Calculated properties

With HSE06 on r2SCAN geometries, we obtain for Mo migration by the interstitial mechanism in Ta2N (P-31m) (remark: not checked against measurements; a hybrid on so coarse a k-mesh is unreliable in a metal) an in-plane migration barrier, (001) plane of 2.12 eV.

With RPBE//r2SCAN+rVV10, we obtain for the reaction O-GeCl3* + Sb(SiMe3)3 → O-GeCl2(Sb(SiMe3)2)* + SiMe3Cl (ligand swap with a co-reactant; following O-H* + GeCl4 → O-GeCl3* + HCl; the grafted Ge is bonded to one O of the surface) on α-cristobalite SiO2(101) with 4.9 single silanols per nm² (1.63 nm² cell) (remark: not checked against measurements; that state lies past the path's highest saddle) an adsorption energy prior to reaction, negative for binding of 0.64 eV.